compound & system & theory & remark & result \\
\hline
clean CoSi2(111) surface with Si–Co–Si trilayer termination & Cl atom (in Cl3Nb; bonded to Nb) of reacted NbCl5 (split into Cl3Nb (on Co and Si) and 2 × Cl (on Si)), adsorption density 0.91 nm⁻² & r2SCAN on r2SCAN+rVV10 geometries & other products may be lower & Bader charge of Cl (ground state) -0.54 e; Bader charge of Cl (with the core hole, counting its charge) 0.03 e; adsorbate's gain of Bader electrons with the core hole (which overstates the charge transfer) 0.79 \\
reaction ZrCp2Cl2* → Zr(cyclo[CCHCHCHCH])CpCl2* + H* on Al-terminated D023-ZrAl3(110) & - & rev-vdW-DF2 & - & C-H distance in the transition state (breaking bond) 1.37 Å; magnitude of the transition state's imaginary frequency (rigid slab) 898 cm-1; net Bader charge on the adsorbate in the transition state -1.12 e; zero-point correction to the forward barrier -0.19 eV \\